Crystal	Space group	System	Functional	Index of refraction n(λ → ∞) at the independent-particle level	IPA birefringence Δn(0) in the static limit
monoclinic Mo5Si3Te3Se7S6	Pm, No. 6	gap: HSE06, wavelength: 589, thickness: 500	r2SCAN+rVV10 with independent particles and HSE06's gap, at long wavelengths	2.96	0.637
monoclinic CaGe5P6Se18	Pc, No. 7	gap: HSE06, wavelength: 589, thickness: 500	r2SCAN+rVV10 with independent particles and HSE06's gap, at long wavelengths	2.92	0.121
trigonal Ti2ZrZn3N6	P31m, No. 157	gap: HSE06, wavelength: 589, thickness: 500	r2SCAN with independent particles and HSE06's gap, at long wavelengths	2.88	0.244
tetragonal In5Ta5O4CN2F20	P4/nmm, No. 129	gap: HSE06, wavelength: 589, thickness: 500	r2SCAN with independent particles and HSE06's gap, at long wavelengths	1.71	0.301
tetragonal RbTeO3	I4mm, No. 107	gap: HSE06, wavelength: 589, thickness: 500	r2SCAN with independent particles and HSE06's gap, at long wavelengths	2.18	0.491
Lu2CdS4	Fd-3m	gap: HSE06, wavelength: 400, thickness: 500	r2SCAN+rVV10 with independent particles and HSE06's gap, at long wavelengths	2.37	0.000
monoclinic Si3As11	Pm, No. 6	gap: HSE06, wavelength: 589, thickness: 500	r2SCAN with independent particles and HSE06's gap, at long wavelengths	3.53	0.310
monoclinic V2TaLa3O9	P21/c, No. 14	gap: own, wavelength: 589, thickness: 50	r2SCAN+U with independent particles and r2SCAN+U's gap, at long wavelengths	2.47	0.026
orthorhombic CuDyO3	Pnma, No. 62	gap: HSE06, wavelength: 589, thickness: 30	r2SCAN+U+rVV10 with independent particles and HSE06's gap, at long wavelengths	2.81	0.134
delafossite AgScO2	R-3m	gap: G0W0, wavelength: 193, thickness: 500	r2SCAN with independent particles and G0W0's gap, at long wavelengths	2.20	0.095
rhombohedral MoTiZnO6	R3, No. 146	gap: own, wavelength: 532, thickness: 500	r2SCAN with independent particles and r2SCANh's gap, at long wavelengths	2.27	0.278
orthorhombic RhFeLi2O4	Imma, No. 74	gap: HSE06, wavelength: 193, thickness: 500	r2SCAN+U with independent particles and HSE06's gap, at long wavelengths	2.28	0.056
pyrite-type MgTe2	Pa-3, No. 205	gap: own, wavelength: 1550, thickness: 500	r2SCAN with independent particles and HSEsol's gap, at long wavelengths	2.93	0.000
orthorhombic TaMg6O8	Cmme, No. 67	gap: G0W0, wavelength: 589, thickness: 500	r2SCAN with independent particles and G0W0's gap, at long wavelengths	1.83	0.214
monoclinic ordered Zr0.25Ti0.75O2	P2/c, No. 13	gap: HSE06, wavelength: 589, thickness: 500	r2SCAN with independent particles and HSE06's gap, at long wavelengths	2.31	0.159
tetragonal Ga2Zn4Te5	I41/amd, No. 141	gap: HSE06, wavelength: 918, thickness: 500	r2SCAN+rVV10 with independent particles and HSE06's gap, at long wavelengths	2.98	0.087